First-principles data

formula	space group	theory	energy relative to the R3m phase [meV/atom]
rocksalt carborundum	Fm-3m	PET-OMAD-S (machine-learned potential)	657.5